Simulation summary

Compound; Space group; Case; Theory; Remark; Result
Pd3Se4; C2/m; -; r²SCAN; -; electronic density of states near the Fermi level (within about 0.2 eV) 0.439 states/eV per atom
Pt4W; I4/m; (110)-oriented surface, 8.8 Å thick film; r²SCAN; -; electronic density of states near the Fermi level (within about 0.2 eV) 0.795 states/eV per atom
FeMnGe; Pmmn; (010)-oriented surface, 3.8 Å thick film; HSE; doubtful; "electronic density of states near the Fermi level (within about 0.2 eV) 0.214 states/eV per atom; spin polarization P close to the Fermi level -0.43 %"
Nb3Ti3GeSi2; P-62m; (10-10)-oriented surface, 17.7 Å thick film; r²SCAN; -; electronic density of states near the Fermi level (within about 0.2 eV) 0.635 states/eV per atom
GaSc3; P6_3/mmc; (0001)-oriented surface, 9.8 Å thick film; r²SCAN; -; electronic density of states near the Fermi level (within about 0.2 eV) 1.440 states/eV per atom
GaZnFe4; C2/m; (110)-oriented surface, 14.0 Å thick film; BEEF-vdW; -; "electronic density of states near the Fermi level (within about 0.2 eV) 0.607 states/eV per atom; largest single-site spin moment (m_max) 2.672 Bohr magnetons"
Pd4Ni; -; (001) film, about 9 Å thick ({100} on the underlying cubic axes); GGA-PBEsol; -; "electronic density of states near the Fermi level (within about 0.2 eV) 1.588 states/eV per atom; spin polarization P close to the Fermi level -39.32 %; largest single-site spin moment (m_max) 0.945 Bohr magnetons"
GaCa2Si; Amm2; -; r²SCAN; -; "electronic density of states near the Fermi level (within about 0.2 eV) 0.290 states/eV per atom; avg. Fermi velocity vF 4.539 10⁵ m/s"
In3Au2PtY3; P-62m; (10-10)-oriented surface, 19.9 Å thick film; HSE; doubtful; electronic density of states near the Fermi level (within about 0.2 eV) 0.455 states/eV per atom
TlCo2Se2; I4/mmm; (101)-oriented surface, 3.6 Å thick film; GGA-PBEsol; -; electronic density of states near the Fermi level (within about 0.2 eV) 0.917 states/eV per atom
Rh2LaP2; I4/mmm; (100)-oriented surface, 6.2 Å thick film; optB88-vdW; -; electronic density of states near the Fermi level (within about 0.2 eV) 0.816 states/eV per atom
PtNbGe; Pnma; (010)-oriented surface, 9.8 Å thick film; v2-sregTM; -; electronic density of states near the Fermi level (within about 0.2 eV) 0.721 states/eV per atom
NiPt2Co; R-3m; (11-20)-oriented surface, 4.0 Å thick film; HSE; -; "electronic density of states near the Fermi level (within about 0.2 eV) 0.268 states/eV per atom; spin polarization P close to the Fermi level 36.51 %; largest single-site spin moment (m_max) 2.408 Bohr magnetons"
CuRhScSi2; I-4m2; (100)-oriented surface, 7.7 Å thick film; r²SCAN; -; electronic density of states near the Fermi level (within about 0.2 eV) 0.554 states/eV per atom
L12 FeNi3; Pm-3m; (311)-oriented surface, 5.3 Å thick film; DFT-LDA; -; "electronic density of states near the Fermi level (within about 0.2 eV) 1.175 states/eV per atom; spin polarization P close to the Fermi level -68.52 %; largest single-site spin moment (m_max) 3.104 Bohr magnetons"
Fe4Pt2Pd3; C2/m; (001) surface, 15.3 Å film; r²SCAN; -; "electronic density of states near the Fermi level (within about 0.2 eV) 0.667 states/eV per atom; spin polarization P close to the Fermi level -65.24 %; largest single-site spin moment (m_max) 3.416 Bohr magnetons"
CuFe3Sc2; P6_3/mmc; (10-10)-oriented surface, 8.3 Å thick film; GGA-PBEsol; -; "electronic density of states near the Fermi level (within about 0.2 eV) 1.021 states/eV per atom; spin polarization P close to the Fermi level -28.22 %; largest single-site spin moment (m_max) 2.104 Bohr magnetons"
NiRh4Ir4; I4/mmm; (110)-oriented surface, 11.3 Å thick film; GGA-PBEsol; -; electronic density of states near the Fermi level (within about 0.2 eV) 1.292 states/eV per atom
Sr2Ba5; R-3m; (11-20)-oriented surface, 6.8 Å thick film; BEEF-vdW; -; electronic density of states near the Fermi level (within about 0.2 eV) 1.418 states/eV per atom
Al3Ni2IrY3; P-62m; (10-10)-oriented surface, 6.0 Å thick film; HSE; -; electronic density of states near the Fermi level (within about 0.2 eV) 0.535 states/eV per atom
TaAu; P4/mmm; (110) surface, 12.2 Å film; GGA-PBEsol; -; electronic density of states near the Fermi level (within about 0.2 eV) 0.867 states/eV per atom
NbZrHf2N4; P-6m2; (11-20)-oriented surface, 7.7 Å thick film; MGGAC; -; electronic density of states near the Fermi level (within about 0.2 eV) 0.365 states/eV per atom
Ni8Co4Fe; C2/m; (100)-oriented surface, 3.9 Å thick film; HSE; -; "electronic density of states near the Fermi level (within about 0.2 eV) 0.205 states/eV per atom; spin polarization P close to the Fermi level 12.70 %; largest single-site spin moment (m_max) 3.155 Bohr magnetons"
AlCuPd2; I4/mmm; -; r2SCAN+D3(BJ)-ATM; -; "electronic density of states near the Fermi level (within about 0.2 eV) 0.230 states/eV per atom; avg. Fermi velocity vF 10.37 10⁵ m/s"
V3Si2; P4/mbm; (100)-oriented surface, 12.6 Å thick film; GGA-PBEsol; -; electronic density of states near the Fermi level (within about 0.2 eV) 0.849 states/eV per atom
Rh2NdGe2; I4/mmm; (100)-oriented surface, 4.1 Å thick film; r²SCAN; -; "electronic density of states near the Fermi level (within about 0.2 eV) 0.925 states/eV per atom; spin polarization P close to the Fermi level 53.18 %; largest single-site spin moment (m_max) 3.089 Bohr magnetons"
AlZnCuNi; F-43m; -; DFT-LDA; -; "electronic density of states near the Fermi level (within about 0.2 eV) 0.327 states/eV per atom; avg. Fermi velocity vF 9.318 10⁵ m/s"
CuHfGe2; P4/nmm; (101)-oriented surface, 10.4 Å thick film; GGA-PBEsol; -; electronic density of states near the Fermi level (within about 0.2 eV) 0.542 states/eV per atom
Zn3Zr2Sc; P4/mmm; (101)-oriented surface, 12.4 Å thick film; vdW-DF; -; electronic density of states near the Fermi level (within about 0.2 eV) 0.909 states/eV per atom
Sn4AuCo2; R-3m; (0001)-oriented surface, 9.0 Å thick film; HSE; -; electronic density of states near the Fermi level (within about 0.2 eV) 0.364 states/eV per atom
Mo2V6Nb; -; film with its surfaces parallel to the (001) planes, roughly 9 angstroms thick, using the ordered phase's crystallographic axes, outermost vanadium atoms replaced by titanium; GGA-PBEsol; -; electronic density of states near the Fermi level (within about 0.2 eV) 1.270 states/eV per atom
Mo4WTa; Cmmm; (100)-oriented surface, 8.9 Å thick film; r²SCAN; -; electronic density of states near the Fermi level (within about 0.2 eV) 0.700 states/eV per atom